DFT-PBEsol gives C at the asymmetric 31° grain boundary (-5 -3 4)/(-3 2 1) in θ-CuAl2 (lowest arrangement found, 5.44 solute atoms per nm²) (remark: not checked against measurements; the solute changed the boundary's structure; a lower structure may exist) a mean E_seg per solute atom (vs. most stable site in bulk CuAl₂, negative = bound) of -0.63 eV.